Simulation summary

crystal & case & functional & remark & result \\
\hline
baddeleyite-type HfO$_2$ & complex of Ta substituting for Hf and a H interstitial, total spin moment of 1 μB in the -1 charge state and 2 μB in the -2 charge state, with a metastable structure in the -1 charge state & DFT-HSE06 & the pair isn't bound at some charges; such values missed their lab check & Franck–Condon relaxation energy in charge state -1 after a vertical transition from charge state -2 0.88 eV; HR factor, q = -1, starting at the q = -2 geometry 19; effective phonon energy ħΩ in charge state -1, along the -1/-2 configuration coordinate 39 meV; Franck–Condon relaxation energy in charge state -2 after a vertical transition from charge state -1 0.78 eV; HR factor, q = -2, starting at the q = -1 geometry 17; effective phonon energy ħΩ in charge state -2, along the -1/-2 configuration coordinate 36 meV \\
a-InGaZnO (In:Ga:Zn = 2:1:3) & In atom (bonded to 6 O at 2.12 to 2.30 Å) (the lower in coupling of 2 such), defect-free quenched configuration #3 & HSE06 on r²SCAN geometries & such values missed their lab check, which had only other elements; a learned potential made the glass & C_Q(¹¹⁵In) 177 MHz \\
Si$_3$H$_8$* → SiH$_3$SiH$_2$* + SiH$_3$* on C54-TiSi$_2$(111) (Si-terminated) with 5.9 I/nm² preadsorbed & A = 1.36 nm² & optB88-vdW//rev-vdW-DF2 & the same calculation in rev-vdW-DF2 missed its lab check on clean surfaces' barriers; it may split as it lands; the layer has a lower arrangement that the search missed; the layer rearranges into a higher form than its reference, and a lower one may exist & activation energy (E$_a$) relative to the adsorbed reactant state 1.54 eV \\
Si dangling bond with three N back-bonds and added SH near the Si$_3$N$_4$ interface on the polar faces of GaN & 1.0 Å deep in a-Si$_3$N$_4$ on N-face GaN (000$\bar{1}$), interface 2 & DFT-HSE06 & one site in one model; a lower structure may be missing; the passivant also bonds to other atoms; the passivant doesn't stay bonded at the defect; the defect moves or rebonds away from this site; a nearby site is lower; a lower state of another sort isn't counted; this method missed its lab check & +2/0 trap level above the GaN valence band edge 2.29 eV \\
amorphous InGaZnO$_4$ quenched at 3 K/ps & O atom (neighbours Zn at 2.03 Å (which has 4 O), In at 2.16 Å (5 O), In at 2.17 Å (6 O), In at 2.31 Å (5 O)), quenched sample no. 7, free of defects, convolved with a 1 eV broadening function, energies calibrated on the observed peak of ZnO & LAK with a full core hole on r²SCAN geometries & such values missed their lab check; a learned potential made the glass & E$_{onset}$ (O K-edge, σ = 0.25 Mb) 531.76 eV; centre of gravity of the oxygen K-edge X-ray absorption spectrum over 528–548 eV 538.13 eV; position of the only O K-edge absorption peak 533.0 eV \\
β-Ga$_2$O$_3$ & complex of Ca substituting for Ga and Li substituting for Ga, charge 0, spin 1/2, on the Ga site with 4 O at a mean 1.84 Å and the Ga site with 6 O at a mean 2.00 Å, about C1 symmetry, nucleus: Ga with 4 O at 1.79 to 2.00 Å, 2.77 Å from the atom with the most spin & DD-PBE0 on HSE06 geometries & - & C$_Q$(⁶⁹Ga) 59.4 MHz; spin-up minus spin-down electron count in the atom's Voronoi cell -0.002 electrons \\
uncoated hexagonal La$_2$O$_3$ (0001) & ordered monolayer of the carboxylic acid C13H26O2 (R-COOH → RCOO* + H*, R = dodecyl, H* on a surface anion), 2-molecule cell, 2.99 molecules/nm² & rev-vdW-DF2 & this kind of calculation missed its lab check; includes a rearrangement of the surface & film thickness from the topmost atom of the uncoated substrate to the topmost atom of the monolayer, ignoring hydrogen 10.0 Å \\
molybdenum at the symmetric [1$\bar{1}$0] tilt boundary Σ3 (112) of fcc iridium & substitutional at Ir site, 2.76 solute atoms/nm² & LAK + Landauer transport & the same calculation in r2SCAN missed its lab check on pure metals' clean boundaries; the solute hardly binds there; the solute's site lies off the boundary plane; may not be converged & excess specific resistance relative to the clean boundary 0.075 fΩ m²; area-specific resistance 0.678 fΩ m²; mean electron reflection probability 57.2 %; area-normalised Landauer conductance, G/A 0.8436 ×10¹⁵ S/m² \\
the reaction Al(CH3)2Cl* → Al(CH3)Cl* + CH3* on Al/Ir-terminated IrAl(110) precovered with 15.6 Ir per nm² & 1.02 nm² cell & optB88-vdW//rev-vdW-DF2 & the same calculation in rev-vdW-DF2 missed its lab check on clean surfaces' barriers; a bond is so stretched that an adsorbate may be little more than its pieces; an adsorbed state may be short-lived; it may split as it lands; further bonds break past the saddle & activation energy (E$_a$) relative to the adsorbed reactant state 0.09 eV \\
bare RuAl(110) & N atom (bonded to 2 C and Ta, and to Ru of the surface; one of 2 alike) of intact adsorbed Ta(NMe2)5, coverage 1.00 per nm² & r²SCAN ΔSCF on r²SCAN+rVV10 geometries & not checked against measurements; at best metastable, as a reacted form is lower & core-level N 1s binding-energy shift (relative to N bonded to 2 C and Ta in gaseous Ta(NMe2)5, a mean over 5 such atoms, after adding the adsorbate-free surface's work function) 0.37 eV; initial-state part of the N 1s shift (relative to N bonded to 2 C and Ta in gaseous Ta(NMe2)5, a mean over 5 such atoms, after adding the adsorbate-free surface's work function) 2.50 eV; final-state (screening) part of the N 1s shift (relative to N bonded to 2 C and Ta in gaseous Ta(NMe2)5, a mean over 5 such atoms, after adding the adsorbate-free surface's work function) -2.13 eV \\
Zn in place of Si near the interface of amorphous SiO$_2$ atop amorphous InGaZnO$_4$ in model 2 & z = 1.6 Å into a-SiO$_2$ (z = 0 at interface 2), bonding neighbors: 4 O & DFT-HSE06 & one site in one model & net spin moment, q = 0 0.00 μB; nearest-neighbour distance of the Zn atom (Zn–O), q = 0 1.824 Å; Q(Zn) from IAO analysis, charge state 0 1.52 e \\
F–Si(100)(2×1) with one Si–F bond per dimer atom & Ta atom (bonded to 5 Cl, and to F of the surface) of intact adsorbed TaCl5, 0.85 nm⁻² coverage & r²SCAN ΔSCF on r²SCAN+rVV10 geometries & not checked against measurements; less sure, as electrons probably drifted into a level that the hole pulls down; less sure for a transition metal in a compound & Ta 4f7/2 core-level shift with respect to Ta bound to 5 Cl atoms in gaseous TaCl$_5$ -1.13 eV; final-state term of ΔBE(Ta 4f7/2) vs. gas-phase TaCl$_5$ (reference Ta bonded to 5 Cl) -1.80 eV \\
a free-standing (001) film of 6 cation layers cut from polar orthorhombic (Pca21) HfO2 & polar axis c, 1×2 cell, with 2 × (OH⁻ added on the positive face and H⁺ added on the negative face), doped with 2 Sm for Hf and 1 O vacancy per 52 Å² cell, dopants in the outermost cation layer at the polarization's negative face & r²SCAN+rVV10 & not checked against measurements & solution energy of Sm taking up bixbyite Sm$_2$O$_3$ and giving off monoclinic HfO$_2$ -0.612 eV per Sm \\
Cl* on Si-terminated PtSi(011) (b < a < c) pre-covered with 10.1 F nm⁻² & A = 1.58 nm² & rev-vdW-DF2 & the surface itself rearranges; the layer rearranges into a higher form than its reference, and a lower one may exist; an adsorbed state may be short-lived; the layer has a lower arrangement that the search missed; may include a further rebuilding of the surface & shortest Cl-Si distance (adsorbate Cl, surface Si) 2.05 Å \\
single Re adatom on Mo(110)-(2×1)-O with 0.5 ML of O in threefold hollow sites & surface reaction allowed & RPBE & the same calculation in r2SCAN+rVV10 missed its lab check; it reacts with the surface, and a lower structure may well be missing & E$_b$ = E$_{slab}$ + E$_{atom}$ − E$_{slab}$+atom 4.26 eV \\
antipolar orthorhombic (Pbca) ZrO2 with Sc on 12.5% of the cation sites and compensating vacancies on 3.12% of the O sites & clamped to the polar phase's (111) plane at +2% biaxial strain, in its own lowest orientation, one quasi-random Zr28Sc4O62 cell & DFT (LDA) & not checked against measurements & energy relative to the monoclinic film -21.1 meV per formula unit \\